Simulation summary

[PET-MAD-S 1.6 (machine-learned potential)] ZrVSi2 (Pmmm, #47): enthalpy of formation = -0.31 eV atom⁻¹